[GFN1-xTB (tight binding)] orthorhombic Al1 Ga4 In1 N6 (Cmmm, #65) (remark: without LO-TO splitting): highest zone-center phonon frequency = 450 cm⁻¹
[PET-OMat-S (machine-learned potential)] monoclinic Mo7 W5 (P2/m, #10) (remark: without LO-TO splitting): highest zone-center phonon frequency = 248 cm⁻¹
[MACE-MPA-0 (machine-learned potential)] marcasite-type iron diselenide (Pnnm, #58) (remark: without LO-TO splitting): highest zone-center phonon frequency = 239 cm⁻¹
[SevenNet-l3i5 (machine-learned potential)] tetragonal Mn1 Pb1 Sc1 (P4/nmm, #129) (remark: without LO-TO splitting): highest zone-center phonon frequency = 237 cm⁻¹